SrHOF (P63mc), +1.5% shear strain between [1-100] and [11-20] by MVS => electron effective mass 0.52 m_e
BaAgAlF6 (P312), at 1.5 GPa by DFT (PBEsol) => electron effective mass 0.59 m_e
PF3 (Ama2), (100) in-plane biaxial strain of +0.75% by HSE06+D3 => electron effective mass 1.77 m_e
Li4HF3 (Pm-3m) by rSCAN => electron effective mass 1.22 m_e
CdCN2 (I-42d) by DFT (PBEsol) => electron effective mass 0.83 m_e
Cd2Pb3SnS6 (P3m1) by DFT (PBEsol) => electron effective mass 0.25 m_e
Cd4Te2SSe (Cm) by r2SCAN meta-GGA => electron effective mass 0.10 m_e
MgCdZn2O4 (I-42m) by DFT (PBEsol) => electron effective mass 0.17 m_e